{"formula": "AgSe", "sg": "F-43m", "xc": "PET-MAD-S 1.6 (machine-learned potential)", "formation enthalpy [eV per atom]": 0.1}
{"formula": "Sn2GeSi", "sg": "P3m1", "xc": "DFT-PBE", "remark": "doubtful: it includes the strain energy of another functional's geometry", "formation enthalpy [eV per atom]": 0.1}